First-principles data

When AlGaIn2SbAs2P (Cm, #8) is calculated with r²SCAN, the formation energy is -0.4 eV/atom.

We ran HSE06 on Pb5Ge3Si2 (R3m) and found that its formation energy is 0.3 eV/atom.

When intermetallic SrAgIn (C2/m, #12) is calculated with r²SCAN+SOC, the formation energy is -0.4 eV/atom.

We ran r²SCAN+rVV10 on Hf2VS3Se3 (R3) and found that its formation energy is -1.4 eV/atom.

When NbTaAsP (Imm2, #44) is calculated with PET-OMat-S (machine-learned potential), the formation energy is -0.8 eV/atom.

When Cd4Mg2S3Se3 (P2/m, #10) is calculated with r²SCAN+D3(BJ) (remark: doubtful: it includes the strain energy of another functional's geometry), the formation energy is -1.0 eV/atom.

We ran RPA@r²SCAN on intermetallic Ce2Rh (R-3m, #166) (remark: doubtful: it includes the strain energy of another functional's geometry) and found that its formation energy is -0.3 eV/atom.

When Lu4N2O3 (C2/m, #12) is calculated with PBEsol, the formation energy is -2.6 eV/atom.

We ran PET-OMat-S (machine-learned potential) on intermetallic MnSn2 (P4/mmm, #123) (remark: not the ground state) and found that its formation energy is 0.1 eV/atom. As measured, MnSn2 (tetragonal, I4/mcm) has a formation enthalpy of -27.4 kJ/mol (298 K).

We ran PBEsol on intermetallic Hf2Co (I4/mcm, #140) and found that its formation energy is -0.3 eV/atom.

We ran WC on intermetallic WRu3 (Pm-3m, #221) (remark: doubtful: it includes the strain energy of another functional's geometry) and found that its formation energy is 0.0 eV/atom.

We ran r²SCAN on Ga3InSb2As2 (P3m1, #156) and found that its formation energy is -0.3 eV/atom.

When intermetallic ZrTi2Pd (P4/mmm, #123) is calculated with RPA@r²SCAN, the formation energy is -0.3 eV/atom.

When intermetallic SrMgTaPt2 (I-4m2, #119) is calculated with r²SCAN+SOC, the formation energy is -0.6 eV/atom.

We ran MACE-MPA-0 (machine-learned potential) on intermetallic TiPdAl (P63/mmc, #194) and found that its formation energy is -0.7 eV/atom.

We ran N12 on Hg6Se4TeS (Cm, #8) and found that its formation energy is -0.1 eV/atom.